CdGeTeO6 (space group P-31c) was studied in r²SCAN (remark: doubtful), where its hole mass (harmonic mean over directions) equals 1.243 m_e.

Within rev-vdW-DF2, ZnAs2F12 (space group P-1) (remark: doubtful) is found to have a hole mass (harmonic mean over directions) of 5.457 m_e.

Within GGA-PBEsol, tetragonal Ga8P7Sb (space group I-42m) (+1.6% biaxial strain in the (001) plane) is found to have a hole mass (harmonic mean over directions) of 0.175 m_e, an energy relative to the unstrained cell of 4.028 meV/atom and a mean in-plane stress, positive in tension of 1.981 GPa.

Within GGA-PBEsol, cubic Be3HgS4 (space group P-43m) is found to have a hole mass (harmonic mean over directions) of 0.544 m_e, a shear modulus (Hill average) of 39.22 GPa, a Young's modulus (Hill average) of 102.1 GPa, an elastic constant C11 of 125.0 GPa and an elastic constant C12 of 66.13 GPa.

Within TASK, cubic LiScNiSi (space group F-43m) is found to have a hole mass (harmonic mean over directions) of 0.363 m_e.

Within GGA-PBEsol, tetragonal Sr2Ca2AsBiO (space group I4mm) (+1.5% biaxial strain in the (110) plane) (remark: doubtful) is found to have a hole mass (harmonic mean over directions) of 0.254 m_e.

trigonal Pb2CdBr6 (space group P-31m) was studied in rev-vdW-DF2, where its hole mass (harmonic mean over directions) equals 0.785 m_e.

A 2D form of Sn3S4Se2 was studied in GGA-PBEsol, where its hole mass (harmonic mean over directions) equals 0.397 m_e.

Within GGA-PBEsol, monoclinic Ga3Al2As4Sb (space group Cm) (on the lattice of Ga3Al2P4Sb) is found to have a hole mass (harmonic mean over directions) of 0.184 m_e.

Within AM05, rhombohedral SrMg2Sb2O8 (space group R-3) is found to have a hole mass (harmonic mean over directions) of 2.604 m_e.

tetragonal Ca2AgCuS2F2 (space group P-4m2) was studied in AM05 (remark: doubtful), where its hole mass (harmonic mean over directions) equals 0.881 m_e.

Within r²SCAN, trigonal KNaPH (space group P3m1) (+1.5% uniaxial strain along [11-20]) is found to have a hole mass (harmonic mean over directions) of 1.165 m_e, an energy relative to the unstrained cell of 0.631 meV/atom and a uniaxial stress, positive in tension of 0.586 GPa.

C18H4Br4N4S4 (space group P-1) (at 2 GPa) was studied in HSE06+D3 (remark: doubtful), where its hole mass (harmonic mean over directions) equals 1.417 m_e.

r-BN (space group R3m) (+1.5% shear strain between [1-100] and [11-20]) was studied in vdW-DF-C09 (remark: doubtful), where its hole mass (harmonic mean over directions) equals 0.909 m_e.

Within DFT-LDA, triclinic C16H12N8Se2 (space group P-1) (remark: doubtful) is found to have a hole mass (harmonic mean over directions) of 3.642 m_e.

CH3Cl3Sn (space group Pnma) (+3.6% shear strain between [001] and [010]) was studied in PBEsol+D3(BJ) (remark: doubtful), where its hole mass (harmonic mean over directions) equals 1.742 m_e.